DFT results

optB88-vdW//rev-vdW-DF2 predicts that Mo(110) slab with a NH₂ adsorbate layer (simulation cell of 1.12 nm² in the surface plane) has an adsorbate formation energy averaged over the layer, 10.7 nm⁻², with chemical potentials set by NH₃(g) and H₂(g) of -0.92 eV, an adsorbate formation energy averaged over the layer, 12.5 nm⁻², with chemical potentials set by NH₃(g) and H₂(g) of -0.74 eV and an adsorbate formation energy averaged over the layer, 14.3 nm⁻², with chemical potentials set by NH₃(g) and H₂(g) of -0.54 eV.